Calculated properties

According to r2SCAN meta-GGA, Si diffusion along the coincidence interface of Ru(0001) with Si-terminated 3C-SiC(111) (matched at 4:3 surface cells, rotated by 30°, SiC strained by 1.4% and 1.4%) (remark: this method missed its lab check; an idealized interface) has an Em of the substitutional Si–Ru vacancy pair along [2-1-10] of 1.29 eV, an Em of the substitutional Si–Ru vacancy pair along [01-10] of 1.29 eV, a migration energy of the Si interstitial or interstitialcy along [2-1-10] of 1.29 eV and a migration energy of the Si interstitial or interstitialcy along [01-10] of 1.29 eV.